Calculated properties

We ran r2SCAN+rVV10 with HSE06 band edges on the ZnSe(110) (F-43m)/LiZnP(110) (F-43m) heterointerface and found that its valence band discontinuity ΔEv (positive if higher in ZnSe) is -0.911 eV and its conduction band discontinuity ΔEc (positive if higher in ZnSe) is -0.422 eV.
We ran r2SCAN+rVV10 with HSE06 band edges on the Cu2MgSiS4(010) (Pmn21)/MgO(100) (Fm-3m) heterointerface and found that its valence band discontinuity ΔEv (positive if higher in Cu2MgSiS4) is 0.165 eV and its conduction band discontinuity ΔEc (positive if higher in Cu2MgSiS4) is -3.42 eV.
We ran r2SCAN+rVV10 with HSE06 band edges on Fm-3m LiI(100) on Pm-3m Ca3BiN(100), fit 2 and found that its valence band discontinuity ΔEv (positive if higher in LiI) is -3.62 eV and its conduction band discontinuity ΔEc (positive if higher in LiI) is 0.635 eV.
When the PbSe(110) (Fm-3m)/LaLuO3(001) (Pnma) heterointerface is calculated with r2SCAN+rVV10 with HSE06 band edges, the valence band discontinuity ΔEv (positive if higher in PbSe) is 2.01 eV and the conduction band discontinuity ΔEc (positive if higher in PbSe) is -4.24 eV.
We ran r2SCAN+rVV10 with HSE06 band edges on P21/c La2Si2O7(011) on Pnma NdRhO3(100) (remark: 4f levels left out) and found that its valence band discontinuity ΔEv (positive if higher in La2Si2O7) is -0.596 eV and its conduction band discontinuity ΔEc (positive if higher in La2Si2O7) is 4.09 eV.
When the Rb2PtCl6(111) (Fm-3m)/Si(111) (Fd-3m) heterointerface is calculated with r2SCAN+rVV10 with HSE06 band edges, the valence band discontinuity ΔEv (positive if higher in Rb2PtCl6) is -1.35 eV and the conduction band discontinuity ΔEc (positive if higher in Rb2PtCl6) is 0.552 eV.
When F-43m BeS(110) on P63/mmc Na3As(10-11), fit 3 is calculated with r2SCAN+rVV10 with HSE06 band edges, the valence band discontinuity ΔEv (positive if higher in BeS) is -2.73 eV and the conduction band discontinuity ΔEc (positive if higher in BeS) is 0.630 eV.
We ran r2SCAN+rVV10 with HSE06 band edges on I4/mmm XeF2(110) on F-43m GaN(110) and found that its valence band discontinuity ΔEv (positive if higher in XeF2) is -0.793 eV and its conduction band discontinuity ΔEc (positive if higher in XeF2) is 0.0830 eV.